DFT results

Within DFT (r2SCAN), Ti3PSe3 [I4132, No. 214] is found to have a mean Bader atomic volume of titanium of 9.9 Å³, a mean Bader atomic volume of phosphorus of 21.6 Å³ and a mean Bader atomic volume of selenium of 26.9 Å³.
Rb3InI4 [Cmmm] was studied in hybrid DFT (HSE06), where its calculated E_g equals 3.68 eV.
Within r2SCAN+U, MnSnGeO5 [C2/c] is found to have a mean Bader atomic volume of manganese of 11.6 Å³, a mean Bader atomic volume of tin of 9.7 Å³, a mean Bader atomic volume of germanium of 7.8 Å³ and a mean Bader atomic volume of oxygen of 13.8 Å³.
EuAl2Br8 [P2/c, No. 13] was studied in r2SCAN+rVV10, where its formation energy per atom equals -1.56 eV atom⁻¹.
Within DFT (r2SCAN), HoPt2Si [Pnma, No. 62] is found to have a formation energy per atom of -1.27 eV atom⁻¹.
Ca2Pd3ZnGe4 [P-4m2, No. 115] was studied in DFT (r2SCAN), where its L* (CIELAB colour) equals 82, its a* value equals -1, its CIELAB b* equals 22 and its CIELAB chroma C* equals 22.
Within DFT (r2SCAN), Ca3Pd8Sb [R3m, No. 160] is found to have an absorption cross section per particle volume (C_abs/V) for a small sphere immersed in water, 400 to 700 nm of 18 μm²/μm³ and an absorption cross section per particle volume (C_abs/V) for a small sphere immersed in water, 700 to 1350 nm of 5.5 μm²/μm³.
Within DFT (r2SCAN), Ca2Pt3AuGe4 [P-4m2, No. 115] is found to have an average volume per atom of 19.2 Å³/atom.